Relaxed structures from a DFT study of the reaction NiCp(NO)* → Ni(Cp)* + NO* on Ni/Si-terminated NiSi(111) precovered with 5.2 CH3 per nm²

They can include metastable forms and reference structures, such as a clean host or a free molecule. Learned potentials proposed many of the starting structures, and made any amorphous part.

A slab (C6H18Ni42Si48), relaxed in rev-vdW-DF2 with the first 51 atoms held:
114
Lattice="12.2077 0 0 -3.6401 9.4845 0 0 0 25" pbc="T T F"
Si 10.925 0.632 6
Si 5.643 3.794 6
Si 0.36 6.955 6
Ni 10.224 2.833 6.214
Ni 4.942 5.995 6.214
Ni -0.341 9.156 6.214
Si 5.426 0.475 6.349
Si 0.144 3.637 6.349
Si 7.069 6.798 6.349
Si 1.746 1.488 6.425
Si 8.671 4.65 6.425
Si 3.389 7.811 6.425
Ni 3.874 2.291 6.56
Ni -1.409 5.453 6.56
Ni 5.516 8.614 6.56
Si 8.455 1.331 6.774
Si 3.172 4.492 6.774
Si -2.11 7.654 6.774
Ni 6.365 2.25 7.511
Ni 1.083 5.412 7.511
Ni 8.008 8.573 7.511
Ni -0.119 1.743 7.78
Ni 6.806 4.905 7.78
Ni 1.523 8.066 7.78
Si 9.998 2.662 8.517
Si 4.716 5.824 8.517
Si -0.567 8.985 8.517
Ni 2.372 1.702 8.731
Ni 9.297 4.863 8.731
Ni 4.015 8.025 8.731
Si 6.102 0.357 8.942
Si 4.499 2.505 8.866
Si 0.82 3.518 8.942
Si -0.783 5.667 8.866
Si 7.745 6.68 8.942
Si 6.142 8.828 8.866
Ni 8.229 1.16 9.077
Ni 2.947 4.321 9.077
Ni -2.336 7.483 9.077
Si 0.603 0.2 9.291
Si 7.528 3.361 9.291
Si 2.246 6.522 9.291
Ni 10.721 1.119 10.028
Ni 5.438 4.28 10.028
Ni 0.156 7.441 10.028
Ni 4.236 0.612 10.296
Ni -1.046 3.773 10.296
Ni 5.879 6.934 10.296
Si 2.147 1.531 11.033
Si 9.072 4.692 11.033
Si 3.789 7.854 11.033
Ni 6.728 0.577 11.224
Ni 1.419 3.725 11.235
Ni 8.337 6.898 11.264
Si 3.571 4.522 11.416
Si -1.705 7.673 11.45
Si 6.783 8.713 11.429
Si 8.879 1.377 11.457
Si 5.17 2.386 11.467
Ni 7.321 3.162 11.538
Si -0.137 5.548 11.459
Ni -3.26 9.449 11.494
Ni 2.021 6.339 11.579
Si 1.345 8.555 11.746
Si -0.346 2.204 11.848
Si 6.593 5.373 11.771
Ni 4.457 6.319 12.622
Ni -0.81 9.437 12.698
Ni 3.26 2.612 12.837
Ni 9.736 3.116 12.754
Ni -2.025 5.819 12.841
Ni 4.936 8.988 12.838
Si 6.521 0.278 13.598
Si 1.214 3.503 13.598
Si 8.128 6.592 13.632
Ni 7.421 8.844 13.602
Si 0.879 0.367 13.693
Ni 5.762 2.552 13.656
Ni 0.431 5.687 13.662
Si 7.81 3.496 13.831
Ni 6.313 5.112 13.946
Ni 1.151 8.182 13.896
Si 4.17 4.364 13.973
Si 2.539 6.393 13.961
Si 9.563 1.137 14.222
Ni -0.516 2.027 14.152
Si -1.036 7.485 14.169
Si 4.195 0.98 14.306
Si 5.761 7.38 14.305
Si -1.243 4.258 14.415
H 7.823 0.743 16.033
C 8.832 1.175 15.998
C -1.614 7.782 15.976
C -0.1 1.892 16.142
H -2.658 7.485 16.148
C 3.907 1.2 16.174
C 10.439 4.56 16.215
C 5.372 7.301 16.167
H -1.518 8.843 16.235
H 9.636 5.306 16.25
H 0.381 0.93 16.369
H 2.86 1.471 16.379
H 8.773 2.197 16.398
H 4.455 7.863 16.401
H 4.55 2.024 16.52
H 0.578 2.702 16.452
H 5.227 6.256 16.479
H 4.163 0.295 16.743
H 9.492 0.586 16.652
H 11.192 1.954 16.739
H 10.081 3.641 16.692
H -0.961 7.21 16.653
H 6.208 7.722 16.745
H -0.916 4.93 16.803
